uncovered Cu(111) substrate, one impact of a neutral 25 eV H atom, incident along the normal, on a line that passes 0.71 Å from Cu at the top and 1.90 Å from Cu at the top, slab at 0 K
functional: r²SCAN molecular dynamics
remark: one trajectory, not a mean; leaves out the loss to the electrons, which may be larger
minimum projectile–Cu distance along the trajectory: 0.82 angstrom